DFT results

With r2SCAN, we obtain for an AlPt₃O₂(011̄1) slab in P3̄m1 a surface energy of 1.66 J/m².
With r2SCAN, we obtain for a Ni₃Pb₂O₉(211) slab in I23 a surface energy of 0.80 J/m².
With r2SCAN, we obtain for a Nb₈TaGe(0001) slab in R3̄m a surface energy of 1.96 J/m².
With r2SCAN, we obtain for the (010) surface of Ca2ScSbO6 in P21/c a surface energy of 1.52 J/m².
Calculations on the (111) surface of Nb8Mn12Be3Zn in P2/m (no spin) with PBEsol yield a surface energy of 3.23 J/m².
Calculations on a WNb₇Ti₂Te₄Se₁₂(0001) slab in P6̄m2 with r2SCAN yield a surface energy of 0.56 J/m².
With r2SCAN, we obtain for a BiPb₇Pd₈CoZr₈(101̄4) slab in R3m a surface energy of 1.38 J/m².
Calculations on a BiTlCd₄As₄(111̄) slab in P2/m with r2SCAN+rVV10 yield a surface energy of 0.48 J/m².
Calculations on a Zn₁₁P₆S₂(211) slab in I4̄3m with r2SCAN+rVV10 (remark: perhaps lowered by a distortion) yield a surface energy of 0.89 J/m².
Calculations on a pyrite CoS₂(100) slab with r2SCAN+rVV10 yield a surface energy of 0.76 J/m².
With r2SCAN, we obtain for a WNbB₂(116) slab in I4₁md a surface energy of 3.33 J/m².
Calculations on an AuCs(112̄0) slab in P6₃/mmc with r2SCAN yield a surface energy of 0.09 J/m².
Calculations on a Cr₆Ti₅HfGe₆(101) slab in Amm2 with r2SCAN yield a surface energy of 1.81 J/m².
With r2SCAN, we obtain for a BaNaP(101̄0) slab in P6₃/mmc a surface energy of 0.50 J/m².
Calculations on a V₃Nb₂Ge(202̄5) slab in R3̄m with PBEsol yield a surface energy of 2.71 J/m².
With r2SCAN, we obtain for a ZnCs₂SiS₄(100) slab in C2 a surface energy of 0.24 J/m².
Calculations on the (100) surface of Al2SiO5 in C2/m with r2SCAN yield a surface energy of 0.85 J/m².
With r2SCAN, we obtain for the (103) surface of MnIrPt in P4mm a surface energy of 2.36 J/m².
With r2SCAN, we obtain for the (210) surface of V3Sn in Pm-3n a surface energy of 1.98 J/m².
Calculations on a BiSbSe₃(011̄8) slab in R3m with r2SCAN+rVV10 yield a surface energy of 0.35 J/m².
With r2SCAN, we obtain for a Fe₃MnV₄(212) slab in P4̄m2 a surface energy of 2.56 J/m².
With r2SCAN, we obtain for a PdNi₂Co₁₅(112̄0) slab in P6̄2m a surface energy of 2.26 J/m².
Calculations on the (100) surface of Mn5PdPt4 in P4/m with r2SCAN yield a surface energy of 2.08 J/m².
Calculations on an α-Fe₂O₃(101̄7) slab in R3̄c with r2SCAN+U yield a surface energy of 1.51 J/m². As measured, Fe2O3 (R-3c) has a mean surface energy of 1.357 J/m².